Simulation summary

At the r²SCAN level, the Ru-Pt-Bi compound RuPtBi6 (space group Pmn2_1, No. 31) shows a magnetic moment of 0.00 μB/atom.

According to r²SCAN, Ti3Mo3Re (space group Pnma) has a magnetic moment of 0.00 μB/atom.

At the PBEsol level, the titanium gold carbide Ti3Au2C2 (space group R-3m, No. 166) shows a magnetic moment of 0.00 μB/atom.

At the r2SCAN0 level, Mg11GdSi12O36 (space group Pmm2, No. 25) (remark: the magnetic order is undecided) shows a magnetic moment of 0.13 μB/atom.

At the HSE06+D3 level, B15PN16 (space group P-3m1, No. 164) shows a magnetic moment of 0.00 μB/atom.

At the PBEsol level, BaBiO3 (space group Pnma) shows a magnetic moment of 0.00 μB/atom.

According to HSE06, TiAlAsO6 (space group P4_2nm, No. 102) has a magnetic moment of 0.00 μB/atom.

According to rev-vdW-DF2, Cs2Zr6Te9 (space group P-62m) has a magnetic moment of 0.00 μB/atom.

At the HSEsol level, Cd15CaGe15SiAs32 (space group P1, No. 1) shows a magnetic moment of 0.00 μB/atom.

At the r²SCAN level, the titanium boride TiB4 (space group R-3m, No. 166) shows a magnetic moment of 0.00 μB/atom.

According to r2SCAN+rVV10, Na2Mg7 (space group P-3m1) has a magnetic moment of 0.00 μB/atom.

According to r²SCAN, KPt (space group Pm-3m) has a magnetic moment of 0.00 μB/atom.